Compound; Symmetry; Case; Method; Remark; Total magnetic moment per atom [μB per atom]
Ru3RhCo5; Fmm2, #42; -; DFT (PBEsol); -; 0.01
CoTeBr; Pmmn; sheet, 1 layer; vdW-DF; -; 0.00
FeCo3Pd2; P3m1, #156; -; HSEsol; -; 1.68
Rb2NaCuF6; Fm-3m, #225; -; HSE06 hybrid DFT; -; 0.20
Fe5Co; P-1, #2; -; r2SCAN meta-GGA; -; 2.51
AgMnBr3; C2/m, #12; -; HSE06 hybrid DFT; -; 1.00
Tl2ReCl2Br4 (110); C2/m, #12; 17.2 Å thick; DFT (PBEsol); not the ground state; 0.33
SrMnZrN3 (110); P2_1/m, #11; 9.0 Å thick; DFT (PBEsol); -; 0.17
NbMnCoGa (110); F-43m, #216; 4.2 Å thick; DFT (PBEsol); -; 0.41
CaFe2Si2; Fmmm, #69; -; r2SCAN meta-GGA; -; 0.81
UVMoO6; Cm; -; DFT (PBEsol); -; 0.55
FePt2Au (11-20); R-3m, #166; 6.9 Å thick; r2SCAN meta-GGA; -; 1.03
Ni3Cu; P4/mmm; -; DFT-LDA; -; 0.38
Fe2Pd8Ag; -; (100) film, about 13 Å thick (on the ordered crystal's own axes), with Ni for the outermost Fe; r2SCAN meta-GGA; -; 0.61
CoPtNi2Al4 (110); P4mm, #99; 4.1 Å thick; DFT (PBEsol); -; 0.12
FeRh2Ge; -; (100)-oriented slab, thickness ≈ 8 Å, indices referred to the ordered cell; DFT (PBEsol); -; 0.93
D019 MoCo3 (0001); -; 4.0 Å thick; DFT (PBEsol); -; 0.49
NiCu; C2/m; (001) surface, 3.8 Å film; r2SCAN meta-GGA; -; 0.30
Co3Ag2Cu2 (11-20); R3m, #160; 6.5 Å thick; DFT (PBEsol); -; 0.73
Ti2Fe3Pt4; C2/m; -; BEEF-vdW; -; 0.83
L12 Ni3Fe; Pm-3m; (311) surface, 6.3 Å film; DFT-LDA; -; 1.21
CrIr4; -; (110)-oriented slab, slab thickness ca. 8 Å, Miller indices {210} in the underlying cubic lattice, Au substitution at the outermost Ir positions; DFT (PBEsol); -; 0.35
InNiO3; Pnma; -; DFT-LDA; -; 0.00
Sr2Ir; -; (110)-oriented slab, t ≈ 8 Å, outermost Ir atoms replaced with Co; r2SCAN meta-GGA; doubtful: the cell isn't fully relaxed; 0.39